Crystal & Space group & System & Functional & Remark & Result \\
\hline
cubic BAs & F-43m & Si on As's site, charge -1, no free-carrier scattering, 1e20 defects/cm³, 300 K, relaxation-time approximation & r2SCAN + T-matrix and Boltzmann transport & this method missed its lab check on dopants that give free carriers & frequency up to which the spectral thermal conductivity integrates to 50% of κ_lat 3.9 THz; phonon mean free path (MFP) at which cumulative κ reaches 50% of the total 380 nm \\
wurtzite gallium nitride & P6₃mc & Cl incorporated on the N sublattice, charge state +2, free-carrier scattering neglected, defect concentration 1 × 10²⁰ cm⁻³, T = 300 K, RTA & r2SCAN + T-matrix and Boltzmann transport & this method missed its lab check on dopants that give free carriers; the defect's scattering is probably a little low & frequency up to which the spectral thermal conductivity integrates to 50% of κ_lat 2.0 THz; phonon mean free path (MFP) at which cumulative κ reaches 50% of the total 1000 nm \\
indium gallium zinc oxide (ZnInGaO₄) & R3m & La incorporated on the Ga sublattice, RTA, T = 300 K, defect concentration 1×10²⁰ cm⁻³, charge state 0, ordered model & HSE06 (partly with r2SCAN force constants) + T-matrix and Boltzmann transport & the same calculation in r2SCAN missed its lab check; the real, disordered material conducts heat much less well & frequency up to which the spectral thermal conductivity integrates to 50% of κ_lat 1.3 THz; phonon mean free path (MFP) at which cumulative κ reaches 50% of the total 230 nm \\
zinc-blende GeSi & F-43m & interstitial O, ordered model, neutral, 1e20 defects/cm³, 300 K, relaxation-time approximation & HSE06 (partly with r2SCAN force constants) + T-matrix and Boltzmann transport & the same calculation in r2SCAN missed its lab check; from a small supercell, whose images affect the defect strongly; the real, disordered material conducts heat much less well; rough, as an atom is too loosely held to be harmonic & frequency up to which the spectral thermal conductivity integrates to 50% of κ_lat 1.7 THz; phonon mean free path (MFP) at which cumulative κ reaches 50% of the total 860 nm \\
zinc-blende AlAs & F-43m & C on Al's site, neutral, 1 unpaired electron, 1e20 defects/cm³, 300 K, relaxation-time approximation & PBEsol (partly with r2SCAN force constants) + T-matrix and Boltzmann transport & the same calculation in r2SCAN missed its lab check; leaves out scattering by the defect's spin or reorientation; the change in the bonds probably reaches beyond the atoms calculated; from a small supercell, whose images affect the defect strongly & frequency up to which the spectral thermal conductivity integrates to 50% of κ_lat 1.6 THz; phonon mean free path (MFP) at which cumulative κ reaches 50% of the total 420 nm \\
3C-SiC & F-43m & Te on C's site, charge +2, no free-carrier scattering, 1e20 defects/cm³, 300 K, relaxation-time approximation & r2SCAN + T-matrix and Boltzmann transport & this method missed its lab check on dopants that give free carriers; the defect's scattering is probably a little low; may not be converged in the phonon mesh & frequency up to which the spectral thermal conductivity integrates to 50% of κ_lat 2.1 THz; phonon mean free path (MFP) at which cumulative κ reaches 50% of the total 1200 nm \\
zincblende gallium phosphide & F-43m & N incorporated on the P sublattice, uncharged defects at 1E20/cm3, 300 K, relaxation-time approx. & r2SCAN + T-matrix and Boltzmann transport & this method missed its lab check & frequency up to which the spectral thermal conductivity integrates to 50% of κ_lat 1.9 THz; phonon mean free path (MFP) at which cumulative κ reaches 50% of the total 770 nm \\
cubic diamond (carbon) & - & substitutional La dopant, charge state +1, free-carrier scattering neglected, defect concentration 1 × 10²⁰ cm⁻³, T = 300 K, RTA & r2SCAN + T-matrix and Boltzmann transport & this method missed its lab check on dopants that give free carriers & frequency up to which the spectral thermal conductivity integrates to 50% of κ_lat 12 THz; phonon mean free path (MFP) at which cumulative κ reaches 50% of the total 110 nm \\
wurtzite aluminum nitride & - & Ni at an interstitial site, charge state +2, 2 unpaired electrons, free-carrier scattering neglected, defect concentration 1 × 10²⁰ cm⁻³, T = 300 K, RTA & r2SCAN + T-matrix and Boltzmann transport & this method missed its lab check on dopants that give free carriers; the defect's scattering is probably a little low; leaves out scattering by the defect's spin or reorientation & frequency up to which the spectral thermal conductivity integrates to 50% of κ_lat 3.3 THz; phonon mean free path (MFP) at which cumulative κ reaches 50% of the total 560 nm \\
wurtzite zinc oxide & P6₃mc & Ga incorporated on the Zn sublattice, charge state +1, free-carrier scattering neglected, defect concentration 1 × 10²⁰ cm⁻³, T = 300 K, RTA & HSE06 (partly with r2SCAN force constants) + T-matrix and Boltzmann transport & the same calculation in r2SCAN missed its lab check on dopants that give free carriers; the defect's scattering is probably a little low & frequency up to which the spectral thermal conductivity integrates to 50% of κ_lat 2.1 THz; phonon mean free path (MFP) at which cumulative κ reaches 50% of the total 170 nm \\
diamond cubic silicon & Fd-3m & substitutional Fe dopant, q = -1, 1 unpaired spin, defect density 1e20 cm⁻³, RTA at 300 K without phonon-carrier scattering & HSE06 (partly with r2SCAN force constants) + T-matrix and Boltzmann transport & the same calculation in r2SCAN missed its lab check on dopants that give free carriers; leaves out scattering by the defect's spin or reorientation; rough, as its electronic state depends on the k-points & frequency up to which the spectral thermal conductivity integrates to 50% of κ_lat 4.1 THz; phonon mean free path (MFP) at which cumulative κ reaches 50% of the total 71 nm \\
AlSb & F-43m & 300 K, relaxation-time approximation & HSE06 (partly with r2SCAN force constants) + Boltzmann transport (3- and 4-phonon and isotope scattering) & - & frequency up to which the spectral thermal conductivity integrates to 10% of κ_lat 0.70 THz; frequency up to which the spectral thermal conductivity integrates to 50% of κ_lat 2.0 THz; frequency up to which the spectral thermal conductivity integrates to 90% of κ_lat 3.2 THz \\
zincblende gallium arsenide & - & Ge incorporated on the As sublattice, charge state -1, free-carrier scattering neglected, defect concentration 1 × 10²⁰ cm⁻³, T = 300 K, RTA & HSE06 (partly with r2SCAN force constants) + T-matrix and Boltzmann transport & the same calculation in r2SCAN missed its lab check on dopants that give free carriers; the defect's scattering is probably a little low; the change in the bonds probably reaches beyond the atoms calculated & frequency up to which the spectral thermal conductivity integrates to 50% of κ_lat 1.8 THz; phonon mean free path (MFP) at which cumulative κ reaches 50% of the total 220 nm \\
zincblende indium arsenide & F-43m & Ta incorporated on the In sublattice, charge state +2, free-carrier scattering neglected, defect concentration 1 × 10²⁰ cm⁻³, T = 300 K, RTA & PBEsol (partly with r2SCAN force constants) + T-matrix and Boltzmann transport & the same calculation in r2SCAN missed its lab check on dopants that give free carriers; the defect's scattering is probably a little low; the change in the bonds probably reaches beyond the atoms calculated; from a small supercell, whose images affect the defect strongly; the host's gap nearly or wholly closes in this functional & frequency up to which the spectral thermal conductivity integrates to 50% of κ_lat 0.79 THz; phonon mean free path (MFP) at which cumulative κ reaches 50% of the total 320 nm \\
bromellite (beryllium oxide) & - & N incorporated on the O sublattice, uncharged, spin moment 1 μB per defect, 1e20 defects per cm³, 300 K, single-mode relaxation time approximation & PBEsol (partly with r2SCAN force constants) + T-matrix and Boltzmann transport & the same calculation in r2SCAN missed its lab check; leaves out scattering by the defect's spin or reorientation & frequency up to which the spectral thermal conductivity integrates to 50% of κ_lat 11 THz; phonon mean free path (MFP) at which cumulative κ reaches 50% of the total 53 nm \\
MgO & Fm-3m & Al on Mg's site, charge +1, no free-carrier scattering, 1e20 defects/cm³, 300 K, relaxation-time approximation & PBEsol (partly with r2SCAN force constants) + T-matrix and Boltzmann transport & the same calculation in r2SCAN missed its lab check on dopants that give free carriers; the defect's scattering is probably a little low & frequency up to which the spectral thermal conductivity integrates to 50% of κ_lat 6.1 THz; phonon mean free path (MFP) at which cumulative κ reaches 50% of the total 36 nm \\
beta-silicon nitride & - & Fe incorporated on the Si sublattice, charge state -2, 4 unpaired electrons, free-carrier scattering neglected, defect concentration 1 × 10²⁰ cm⁻³, T = 300 K, RTA & PBEsol (partly with r2SCAN force constants) + T-matrix and Boltzmann transport & the same calculation in r2SCAN missed its lab check on dopants that give free carriers; the defect's scattering is probably a little low; leaves out scattering by the defect's spin or reorientation; may not be converged in the phonon mesh; this method makes the pure crystal's conductivity far too high; sensitive to a small gap between the defect's levels & frequency up to which the spectral thermal conductivity integrates to 50% of κ_lat 2.6 THz; phonon mean free path (MFP) at which cumulative κ reaches 50% of the total 270 nm \\
α-gallium oxide & R-3c & Al incorporated on the Ga sublattice, uncharged defects at 1E20/cm3, 300 K, relaxation-time approx. & HSE06 (partly with r2SCAN force constants) + T-matrix and Boltzmann transport & the same calculation in r2SCAN missed its lab check & frequency up to which the spectral thermal conductivity integrates to 50% of κ_lat 2.6 THz; phonon mean free path (MFP) at which cumulative κ reaches 50% of the total 60 nm \\
corundum (alumina) & - & Na incorporated on the Al sublattice, charge state -2, free-carrier scattering neglected, defect concentration 1 × 10²⁰ cm⁻³, T = 300 K, RTA & HSE06 (partly with r2SCAN force constants) + T-matrix and Boltzmann transport & the same calculation in r2SCAN missed its lab check on dopants that give free carriers; the defect's scattering is probably a little low & frequency up to which the spectral thermal conductivity integrates to 50% of κ_lat 4.4 THz; phonon mean free path (MFP) at which cumulative κ reaches 50% of the total 57 nm \\
zincblende indium phosphide & F-43m & F incorporated on the P sublattice, charge state +2, off-center F, free-carrier scattering neglected, defect concentration 1×10²⁰ cm⁻³, 300 K, RTA & r2SCAN + T-matrix and Boltzmann transport & this method missed its lab check on dopants that give free carriers; the defect's scattering is probably a little low; rough, as a distortion around the defect is nearly unstable & frequency up to which the spectral thermal conductivity integrates to 50% of κ_lat 0.76 THz; phonon mean free path (MFP) at which cumulative κ reaches 50% of the total 320 nm \\
cubic aluminum phosphide & - & Sb incorporated on the P sublattice, uncharged defects at 1E20/cm3, 300 K, relaxation-time approx. & r2SCAN + T-matrix and Boltzmann transport & this method missed its lab check & frequency up to which the spectral thermal conductivity integrates to 50% of κ_lat 3.8 THz; phonon mean free path (MFP) at which cumulative κ reaches 50% of the total 83 nm \\
zincblende boron phosphide & - & Hf incorporated on the B sublattice, charge state +1, off-center Hf, free-carrier scattering neglected, defect concentration 1×10²⁰ cm⁻³, 300 K, RTA & PBEsol (partly with r2SCAN force constants) + T-matrix and Boltzmann transport & the same calculation in r2SCAN missed its lab check on dopants that give free carriers; from a small supercell, whose images affect the defect strongly & frequency up to which the spectral thermal conductivity integrates to 50% of κ_lat 5.6 THz; phonon mean free path (MFP) at which cumulative κ reaches 50% of the total 63 nm \\